DFT results

[DFT-r2SCAN] interstitial B at the coincidence interface of RhAl(110) with O-terminated α-quartz SiO2(0001), one solute atom per 1.25 nm², matched at 10:6 surface cells, rotated by 0°, SiO2 strained by 0.9% and -1.1% (remark: not checked against measurements; an idealized interface, with no sites tried inside the SiO2; the partner has distorted; a lower structure may exist; the conductor would break within itself first; the fracture surfaces are metastable; the bare oxygen-rich face may have a lower form): interstitial-solute segregation energy to the RhAl fracture surface from bulk RhAl (negative for favorable segregation) = -4.86 eV